α-cristobalite SiO2(101) with 4.9 F per nm², one impact of a neutral 50 eV Ar atom, incident along the normal, on a line that passes 0.67 Å from F 0.9 Å above the top and 1.21 Å from Si 0.6 Å below the top, slab at 0 K, depths below the host's highest atom, negative above it by r2SCAN molecular dynamics (remark: one trajectory, not a mean) -> distance from the projectile to its nearest atom (at 26.6 fs) 2.27 Å, distance from the projectile to its nearest atom (at 33.4 fs) 2.09 Å, distance from the projectile to its nearest atom (at 66.1 fs) 2.29 Å, distance from the projectile to its nearest atom (at 112.8 fs) 2.25 Å, distance from the projectile to its nearest atom (at 132.6 fs) 2.77 Å, distance from the projectile to its nearest atom (at 169.2 fs) 3.65 Å
bare TiN(100), one impact of a neutral 35 eV Ar atom, incident along the normal, on a line that passes 1.08 Å from N at the top and 1.12 Å from Ti 0.2 Å below the top, slab at 0 K, depths below the host's highest atom, negative above it by r2SCAN molecular dynamics (remark: one trajectory, not a mean) -> distance from the projectile to its nearest atom (at 1 fs) 4.07 Å, distance from the projectile to its nearest atom (at 6 fs) 3.44 Å, distance from the projectile to its nearest atom (at 11 fs) 2.84 Å, distance from the projectile to its nearest atom (at 16 fs) 2.27 Å, distance from the projectile to its nearest atom (at 21.4 fs) 1.83 Å, distance from the projectile to its nearest atom (at 26.6 fs) 1.60 Å
chlorine-terminated silicon (100) in the 2×1 reconstruction (one Cl at each end of every dimer), one impact of a neutral 75 eV Ar atom, impinging along the normal, aimed 0.1 Å from the highest Si, with the line 0.75 Å from an Cl atom 1.9 Å over the top and 0.10 Å from an Si atom in the top level, surface at 0 K, depths below the host's highest atom (above it negative) by r2SCAN molecular dynamics (remark: one trajectory, not a mean) -> distance from the projectile to its nearest atom (at 19.6 fs) 1.58 Å, distance from the projectile to its nearest atom (at 24.5 fs) 2.18 Å, distance from the projectile to its nearest atom (at 63.1 fs) 2.35 Å, distance from the projectile to its nearest atom (at 176 fs) 3.95 Å, distance from the projectile to its nearest atom (at 296 fs) 3.00 Å, distance from the projectile to its nearest atom (at 392 fs) 4.02 Å
clean (111)-oriented copper surface, one impact of a neutral 25 eV O atom, normal incidence, impact parameters 0.71 and 1.90 Å to two top-layer Cu atoms, slab at 0 K, depth measured from the topmost host atom, positive inward by r2SCAN molecular dynamics (remark: one trajectory, not a mean) -> distance from the projectile to its nearest atom (at 0.5 fs) 2.90 Å, distance from the projectile to its nearest atom (at 4.1 fs) 2.29 Å, distance from the projectile to its nearest atom (at 7.6 fs) 1.70 Å, distance from the projectile to its nearest atom (at 11.3 fs) 1.19 Å, distance from the projectile to its nearest atom (at 12.6 fs) 1.15 Å, distance from the projectile to its nearest atom (at 16.1 fs) 1.52 Å
clean (0001)-oriented ruthenium surface, one impact of a neutral 35 eV Ar atom, incidence: normal, aim offset: 0.1 Å from the highest Ru, impact parameters: 0.10 Å (Ru, top) and 1.48 Å (Ru, 2.0 Å below top), slab: 0 K, depth origin: highest host atom (negative = above) by r2SCAN molecular dynamics (remark: one trajectory, not a mean) -> distance from the projectile to its nearest atom (at 1 fs) 4.12 Å, distance from the projectile to its nearest atom (at 6 fs) 3.47 Å, distance from the projectile to its nearest atom (at 11 fs) 2.82 Å, distance from the projectile to its nearest atom (at 16 fs) 2.17 Å, distance from the projectile to its nearest atom (at 21.4 fs) 1.55 Å, distance from the projectile to its nearest atom (at 25.1 fs) 1.40 Å
β-Si3N4(0001) slab carrying 6.0 OH and 6.0 NH per square nanometer, one impact of a neutral 25 eV Ar atom, normally incident, aim offset 0.1 Å from the highest Si atom, line passing O (1.2 Å above the top) at 0.96 Å and H (1.1 Å above the top) at 1.84 Å, slab 0 K, depth origin at the host's highest atom, increasing downward, negative above by r2SCAN molecular dynamics (remark: one trajectory, not a mean) -> distance from the projectile to its nearest atom (at 1.2 fs) 3.31 Å, distance from the projectile to its nearest atom (at 7.1 fs) 2.70 Å, distance from the projectile to its nearest atom (at 13 fs) 2.13 Å, distance from the projectile to its nearest atom (at 19.1 fs) 1.76 Å, distance from the projectile to its nearest atom (at 20.3 fs) 1.75 Å, distance from the projectile to its nearest atom (at 27.1 fs) 2.03 Å
p(2×1)-O/Mo(110) with O at 0.5 ML in 3-fold hollow sites, one impact of a neutral 50 eV Ar atom, incident at 55° from the normal, on a line that passes 1.28 Å from O 1.1 Å above the top and 1.56 Å from Mo at the top, slab at 0 K, depths below the host's highest atom, negative above it by r2SCAN molecular dynamics (remark: one trajectory, not a mean) -> distance from the projectile to its nearest atom (at 26.8 fs) 2.11 Å, distance from the projectile to its nearest atom (at 31.5 fs) 2.18 Å, distance from the projectile to its nearest atom (at 50.7 fs) 1.68 Å, distance from the projectile to its nearest atom (at 61.7 fs) 1.76 Å, distance from the projectile to its nearest atom (at 80.2 fs) 2.67 Å, distance from the projectile to its nearest atom (at 104 fs) 3.93 Å
bare monoclinic HfO2(-111), one impact of a neutral 25 eV Ar atom, incident at 55° from the normal, on a line that passes 1.80 Å from Hf 1.2 Å below the top and 1.58 Å from O 0.4 Å below the top, slab at 0 K, depths below the host's highest atom, negative above it by r2SCAN molecular dynamics (remark: one trajectory, not a mean) -> distance from the projectile to its nearest atom (at 36.8 fs) 2.02 Å, distance from the projectile to its nearest atom (at 43.3 fs) 2.04 Å, distance from the projectile to its nearest atom (at 63.8 fs) 1.69 Å, distance from the projectile to its nearest atom (at 89.1 fs) 2.82 Å, distance from the projectile to its nearest atom (at 112.7 fs) 3.32 Å, distance from the projectile to its nearest atom (at 147 fs) 4.19 Å
bare monoclinic ZrO2(-111), one impact of a neutral 25 eV Ar atom, incident along the normal, on a line that passes 0.79 Å from O 1.2 Å below the top and 1.61 Å from Zr 1.2 Å below the top, slab at 0 K, depths below the host's highest atom, negative above it by r2SCAN molecular dynamics (remark: one trajectory, not a mean) -> distance from the projectile to its nearest atom (at 1.2 fs) 3.70 Å, distance from the projectile to its nearest atom (at 7.1 fs) 3.21 Å, distance from the projectile to its nearest atom (at 13 fs) 2.80 Å, distance from the projectile to its nearest atom (at 18.9 fs) 2.32 Å, distance from the projectile to its nearest atom (at 25 fs) 1.84 Å, distance from the projectile to its nearest atom (at 31.7 fs) 1.76 Å
clean (100)-oriented tungsten surface, one impact of a neutral 25 eV He atom, normal incidence, impact parameters 1.86 and 1.99 Å to two top-layer W atoms, slab at 0 K, depth measured from the topmost host atom, positive inward by r2SCAN molecular dynamics (remark: one trajectory, not a mean) -> distance from the projectile to its nearest atom (at 12.4 fs) 1.17 Å, distance from the projectile to its nearest atom (at 14.9 fs) 1.53 Å, distance from the projectile to its nearest atom (at 28.4 fs) 1.04 Å, distance from the projectile to its nearest atom (at 50.9 fs) 1.56 Å, distance from the projectile to its nearest atom (at 125.9 fs) 1.60 Å, distance from the projectile to its nearest atom (at 276.3 fs) 1.78 Å
clean (100)-oriented aluminum surface, one impact of a neutral 25 eV Ar atom, incidence: normal, aim offset: 0.1 Å from the highest Al, impact parameters: 0.10 Å (Al, top) and 1.90 Å (Al, 2.1 Å below top), slab: 0 K, depth origin: highest host atom (negative = above) by r2SCAN molecular dynamics (remark: one trajectory, not a mean) -> distance from the projectile to its nearest atom (at 63.2 fs) 2.95 Å, distance from the projectile to its nearest atom (at 105.3 fs) 3.14 Å, distance from the projectile to its nearest atom (at 147.7 fs) 3.28 Å, distance from the projectile to its nearest atom (at 190.6 fs) 3.30 Å, distance from the projectile to its nearest atom (at 245.1 fs) 3.57 Å, distance from the projectile to its nearest atom (at 268.5 fs) 3.91 Å
freestanding graphene, one impact of a neutral 50 eV Ar atom, normal incidence, impact parameters 0.76 and 0.86 Å to two top-layer C atoms, slab at 0 K, depth measured from the topmost host atom, positive inward by r2SCAN molecular dynamics (remark: one trajectory, not a mean) -> distance from the projectile to its nearest atom (at 0.8 fs) 3.41 Å, distance from the projectile to its nearest atom (at 5 fs) 2.78 Å, distance from the projectile to its nearest atom (at 9.2 fs) 2.17 Å, distance from the projectile to its nearest atom (at 13.7 fs) 1.66 Å, distance from the projectile to its nearest atom (at 18 fs) 1.43 Å, distance from the projectile to its nearest atom (at 19.3 fs) 1.42 Å